a-HfSiO4, reaction Hf-O + NH3 → Hf-NH2 + H-O of one molecule with one Hf-O bond, at one 1.97 Å bond selected for low transition-state and product energies, attacked Hf coordinated by 6 O, leaving O by 2 Hf, Hf–O–Hf angle 107° | transition-state theory on r2SCAN+rVV10 (remark: not checked against measurements; a learned potential made the glass; other bonds change too; the search is unsure in glasses with a metal; includes the molecule's move from another atom, where it may react more easily; the attacked bond doesn't fully break; no tunnelling or back reaction) | log10 of the rate constant in s⁻¹ (once the molecule is beside the bond, 400 °C): 0.3 | log10 of the rate constant in s⁻¹ (once the molecule is beside the bond, 900 °C): 5.7
surface reaction CHCHC(O)CHC(ads) + O(ads) → CCHC(O)CHC(ads) + OH(ads) on Ru(0001) | harmonic transition-state theory on rev-vdW-DF2 (remark: this method missed its lab check on barriers) | log10 of the forward rate constant in s⁻¹ (200 °C, per site at unit coverages): -1.4 | log10 of the forward rate constant in s⁻¹ (300 °C, per site at unit coverages): 1.2 | log10 of the forward rate constant in s⁻¹ (400 °C, per site at unit coverages): 3.1 | log10 of the backward rate constant in s⁻¹ (300 °C, per site at unit coverages): 4.7
diamond cubic Si [Fd-3m], N migration by the vacancy mechanism, path: the lowest for long-range travel, on Si's site, paired with a vacancy of Si, charge 0 | DD-r2SCAN (remark: the same calculation in r2SCAN missed its lab check) | migration volume (positive if pressure raises the barrier): 13.3 Å³ | slope of the migration barrier with tensile biaxial strain in the (001) plane (minimum over orientations): -139 meV/% | slope of the migration barrier with tensile biaxial strain in the (001) plane (maximum over orientations): -86 meV/% | slope of the migration barrier with tensile strain under uniaxial stress along [110] (minimum over orientations): -208 meV/% | slope of the migration barrier with tensile strain under uniaxial stress along [110] (maximum over orientations): 127 meV/%
a-In–Ga–Zn–O with cation ratio In:Ga:Zn = 2:2:1, O atom (bonded to 1 In and 2 Ga at 1.85 to 2.27 Å), quenched sample no. 5, free of defects | HSE06 on r2SCAN geometries (remark: such values missed their lab check; a learned potential made the glass) | quadrupole coupling C_Q of ¹⁷O: 5.55 MHz
a-In–Ga–Zn–O with cation ratio In:Ga:Zn = 2:1:1, O atom (bonded to 2 In, 1 Ga and 1 Zn; 2.91 Å from the defect) at interstitial H (charge -1; as H on metal; nearest metals Zn at 1.7 Å, Zn at 1.8 Å, In at 2.1 Å, In at 3.1 Å and In at 3.3 Å) | r2SCAN meta-GGA (remark: not checked against measurements; a learned potential made the glass; usually not the lowest form at this charge; without the cell's charged background, about 0.2 eV higher per unit of positive charge; with the core hole its sign may differ) | initial-state O 1s binding-energy shift (relative to its element's mean in the defect-free film): 0.07 eV | initial-state O 1s binding-energy shift (relative to the same atom without the defect): -0.05 eV
short-circuited SrRuO3/BaTiO3/SrRuO3 (001) capacitor with a tetragonal P4mm film and RuO2-terminated electrodes, thickness 17 cation planes, terminated by BaO, in-plane biaxial strain -2%, SrRuO3 in the cubic perovskite structure strained to match the ferroelectric, abrupt junctions, single-domain state | RPBE on r2SCAN+rVV10 geometries (remark: the same calculation in r2SCAN+rVV10 missed its lab check; sensitive to spin; carriers spilled into the film in r2SCAN+rVV10, so barriers and fields reflect a pinned band edge, not the interface; includes any change in the interface's bonding) | change in the electron barrier on polarization switching (pointing away from the electrode minus toward it): 1.21 eV
the reaction cyclo[CH2CH2CHCHCH]* → CpH* + H* on Ir(211) | harmonic transition-state theory on rev-vdW-DF2 (remark: this method missed its lab check on barriers) | log10 of the forward rate constant in s⁻¹ (200 °C): 12.0 | log10 of the forward rate constant in s⁻¹ (300 °C): 12.0 | log10 of the forward rate constant in s⁻¹ (400 °C): 12.1 | log10 of the backward rate constant in s⁻¹ (300 °C, per site at unit coverages): 4.7
HfO2 (amorphous) contacted on both sides by TiN(001), Ti atom (bonded to 5 N at 1.97 to 2.13 Å; in the electrode's outer plane) in a stack | LAK ΔSCF on r2SCAN geometries (remark: atoms' shifts narrowly missed their lab check; one small model of the interface; the stack has a lower, rebuilt form) | core-level Ti 2p3/2 binding energy (from the Fermi level, calibrated to one measured line): 454.85 eV | core-level Ti 2p binding-energy shift (relative to the mean line inside the electrode): -0.20 eV
scandium monosilicide (ScSi) [No. 63], off-stoichiometric, +0.2 at.% Si | PBEsol + dilute-defect thermodynamics (remark: the same calculation in r2SCAN missed its lab check on diffusion in compounds; a lower path may exist) | effective activation energy at 300 °C of diffusion by the Si vacancy, formation plus migration (along a): 7.56 eV | effective activation energy at 300 °C of diffusion by the Si antisite-vacancy pair, formation plus migration (along a): 2.51 eV | effective activation energy at 300 °C of diffusion by the divacancy, formation plus migration (along a): 5.51 eV
the gas-phase dissociative ionization e⁻ + SnHCl → SnH⁺ + Cl + 2 e⁻ | PBE0-D3(BJ)//ωB97X-D3(BJ) (remark: not checked against measurements) | thermochemical threshold energy at 0 K: 11.20 eV
Cl_Si substitutional defect at the (110) twin boundary in MnP-type NiSi, solute coverage of one atom per 0.68 nm² | r2SCAN meta-GGA (remark: not checked against measurements; the fracture surfaces are metastable) | Rice-Wang change in the work of separation per solute atom (negative if embrittling) (solute at its most stable site on either fracture surface): -3.75 eV | change in the work of separation per area (solute at its most stable site on either fracture surface): -0.88 J/m² | free-surface segregation energy from a substitutional site in bulk NiSi (negative if bound) (solute at its most stable site on either fracture surface): -4.23 eV
the gas-phase reaction TaI5 + SiH4 → TaHI4 + SiH3I | PBE0-D3(BJ) (remark: not checked against measurements) | reaction enthalpy at 298 K: 25.8 kJ/mol | reaction entropy at 298 K and 1 bar: 31 J/(mol K)
HN(CH3)2(ads) → N(CH3)2(ads) + H(ads) on HfSi(210) (Si termination, b < c < a setting) | RPBE//rev-vdW-DF2 (remark: not checked against measurements) | reaction energy (each species adsorbed separately): 0.47 eV
hydrogen interstitial defect in amorphous In-Ga-Zn oxide of metal composition In:Ga:Zn = 1:3:6, realization no. 6 of the 154-atom cell | HISS + transition-state theory with r2SCAN prefactors (remark: a learned potential made the glass; the activation energy is too high, to judge by measurements) | activation energy of the defect's diffusivity (charge +1, 100 to 400 °C): 1.07 eV | log10 of the diffusivity's Arrhenius prefactor in cm²/s (charge +1, 100 to 400 °C): -0.9
amorphous InGaZnO4 with a low mass density of 4.75 g cm⁻³, 96 O atoms, quenched sample no. 5, free of defects | LAK on r2SCAN geometries (remark: such values missed their lab check; a learned potential made the glass) | mean size of the quadrupole coupling C_Q of ¹⁷O (over all): 3.67 MHz | mean size of the quadrupole coupling C_Q of ¹⁷O (over the 66 bonded to 3 metals): 4.31 MHz | mean size of the quadrupole coupling C_Q of ¹⁷O (over the 30 bonded to 4 metals): 2.27 MHz
gas-phase reaction Si(CH3)3(NHSi(CH3)3) + cyclo[CH2SiH2CH2SiH2] → Si(CH3)3(CH2SiH2CH2SiH2NHSi(CH3)3), second reactant: a molecular model of a carbosilane ring of two Si; surface modeled: a low-k organosilicate | r2SCAN-D4//ωB97X-D3(BJ) (remark: not checked against measurements) | activation enthalpy at 298 K (from separated reactants, singlet path): 161.0 kJ/mol
niobium trialuminide (NbAl3) [No. 139], one O atom captured by the Al monovacancy, lowest-energy Al site | RPBE on rescaled r2SCAN geometries (remark: not checked against measurements; includes the vacancy's move to another kind of site) | log10 of the vacancies per host atom needed to trap half of the O (100 °C): -8.5 | log10 of the vacancies per host atom needed to trap half of the O (400 °C): -5.1 | log10 of the vacancies per host atom needed to trap half of the O (800 °C): -3.5
anatase titanium(IV) oxide, vacancy on the Ti sublattice, ground-state configuration in each charge state | HSE06 hybrid DFT (remark: a doubtful state; not checked against measurements) | transition level above valence band (0/-4): 1.87 eV
NH3-aided breaking of the Si-F bond of Si(OH)3-F by H2O under aqueous conditions, associative pathway, 3 additional explicit waters, etchant concentration 1 mol/L | ωB97M-V/SMD//B3LYP-D4 (remark: this method missed its lab check) | Gibbs energy of the reactant complex relative to the separated reactants (25 °C): 14.3 kJ/mol | Gibbs energy of the first transition state relative to the separated reactants (Si-O forms, 25 °C): 36.5 kJ/mol | Gibbs energy of the first intermediate relative to the separated reactants (adduct, 25 °C): 24.2 kJ/mol | Gibbs energy of the second transition state relative to the separated reactants (H transfer, 25 °C): 29.4 kJ/mol | Gibbs energy of the second intermediate relative to the separated reactants (adduct, 25 °C): 10.9 kJ/mol | Gibbs energy of the third transition state relative to the separated reactants (Si-F breaks, 25 °C): 30.9 kJ/mol
gas-phase dissociative ionization e⁻ + Ge(hmds) → Ge + hmds⁺ (rearranged) + 2 e⁻, hmds: bis(trimethylsilyl)amido | PBE0-D3(BJ)//ωB97X-D3(BJ) (remark: not checked against measurements; an atom's spin-orbit lowering may be too small) | thermochemical threshold energy at 0 K: 9.35 eV
amorphous In-Zn-O with In:Zn = 1:2, O atom (bonded to 3 In and 1 Zn; 3.31 Å from the defect) at interstitial H (charge +1; as a hydroxyl; nearest metals Zn at 2.5 Å, Zn at 2.6 Å, In at 2.6 Å, In at 2.6 Å and Zn at 2.8 Å) | LAK on r2SCAN geometries (remark: such values missed their lab check; a learned potential made the glass) | quadrupole coupling C_Q of ¹⁷O: 1.88 MHz
wurtzite aluminium nitride [No. 186], P substituting for Al, charge -1, spin 1/2, about Cs symmetry, nucleus: Al with 4 N at 1.87 to 1.90 Å, 5.81 Å from the atom with the most spin, mean of 2 alike | DD-PBE0 on HSE06 geometries (remark: this charge is never the stable one) | quadrupole coupling eQVzz/h of ²⁷Al: 2.03 MHz | net spin on the atom (in its Voronoi cell): 0.002 electrons
a-In–Ga–Zn–O with cation ratio In:Ga:Zn = 1:1:4, Zn atom (with a share of the trapped electrons; neighbours O at 2.00, 2.01 and 2.03 Å; nearest metal Zn at 2.58 Å; 3.85 Å from the defect) at interstitial H (charge -1; as a hydroxyl; nearest metals Zn at 2.5 Å, In at 2.5 Å, Zn at 2.6 Å, Zn at 2.6 Å and In at 2.7 Å) | HSE06 ΔSCF on r2SCAN geometries (remark: not checked against measurements; a learned potential made the glass; it may ionize in a larger cell; metals trap two of the electrons, and in HSE06 such forms are almost never as stable as charge +1; includes a lasting rearrangement of the glass; without the cell's charged background, about 0.2 eV higher per unit of positive charge) | core-level Zn 2p binding-energy shift (relative to its element's mean in the defect-free film): -0.30 eV
magnesium monoxide (MgO) [No. 225], F–N complex (F_O–N_O), ground-state configuration in each charge state | DD-r2SCAN (remark: the pair may not be bound; not checked against measurements) | transition level above valence band (+2/+1): 1.62 eV | pressure coefficient of the transition level's height above the valence band (+2/+1): -17 meV/GPa | pressure coefficient of the transition level's depth below the conduction band (+2/+1): 82 meV/GPa
rhombohedral YOF [R-3m], As on Y's site, with the pure elements as reservoirs | rev-vdW-DF2 with HSE06 band edges (remark: not checked against measurements) | formation energy with Fermi level in mid gap: 7.27 eV | most stable charge with Fermi level in mid gap: 0.00 e
ligand-exchange equilibrium [SiO(OH)3]⁻ + C7H6O3 ⇌ [Si(C7H4O3)(OH)3]⁻ + H2O in water, ligand, in any protonation state: salicylate | PBE0-D3(BJ)/SMD//B3LYP-D4 with no outer waters (remark: not checked against measurements, and ωB97M-V/SMD's mean absolute error on binding constants is 8.1 log units) | log10 of the equilibrium constant at 25 °C: 4.5
aqueous cleavage of the Si-O bond of Si(OH)3-OCH3 (a cluster model of deposited SiO2) by HF2⁻, 3 additional explicit waters, etchant concentration 1 mol/L, associative mechanism, alternative to the lowest-energy path located | r2SCAN-D4/SMD//B3LYP-D4 (remark: this method missed its lab check) | Gibbs energy barrier at 25 °C (largest rise from the reactants or any minimum reached first): 57.6 kJ/mol
Si3N4 with an overlayer of SiO2, N atom (bonded to 4 Si at 1.82 to 1.89 Å; 4.4 Å from the defect's centre; 1.7 Å into the amorphous Si3N4 from the interface) at an O vacancy (charge +2; 1.4 Å into the amorphous SiO2 from the interface) in a stack | HSE06 hybrid DFT (remark: one small model of the interface) | intrinsic-atomic-orbital (IAO) charge of N (ground state): -1.07 e
Zn4Pd13La6 [No. 229], r2SCAN lattice parameters and atomic positions | HSE06 + Boltzmann transport with a constant mean free path (remark: the same calculation in r2SCAN missed its lab check) | ordinary weak-field Hall coefficient at 295 K (negative if electron-like): 1.78 ×10⁻¹⁰ m³/C
ZrO2:(Al,Nb) in the polar Pca2₁ phase, on 12.5% and 12.5% of cation sites respectively, zero stress, one Zr24Al4Nb4O64 special quasirandom structure (SQS) | DFT-LDA | mean static permittivity (at fixed strain): 27.0 | static permittivity along the long axis a (at fixed strain): 20.8 | static permittivity along b (at fixed strain): 29.3 | static permittivity along the polar axis c (at fixed strain): 30.9
the gas-phase dissociative ionization e⁻ + AlFBr2 → AlBr2⁺ + F + 2 e⁻ | CCSD(T)//ωB97X-D3(BJ) (remark: not checked against measurements) | thermochemical threshold energy at 0 K: 14.15 eV
pristine Mo(110), reaction Hf(OiPr)4 → Hf(OiPr)3* + OiPr* (Hf(OiPr)4 = tetraisopropoxohafnium), surface cell area 1.54 nm² | r2SCAN+rVV10 | Hf-O distance at the transition state (a bond that the reaction breaks): 2.82 Å | lower bound on the transition state's imaginary frequency: 158 cm-1